r2SCAN on HSE06 geometries gives a pair made of hafnium at the aluminum position and a hydrogen interstitial in alpha-Al2O3 in No. 167 (charge +1, spin 1/2, about C1 symmetry, nucleus: Al with 6 O at 1.84 to 2.01 Å, 3.49 Å from the atom with the most spin) (remark: this charge is never the stable one; the isotropic part lacks core polarization) a ²⁷Al Fermi contact coupling A_iso of 6.05 MHz and a ²⁷Al dipolar hyperfine coupling b (A_∥ = a_iso + 2b) of 1.06 MHz.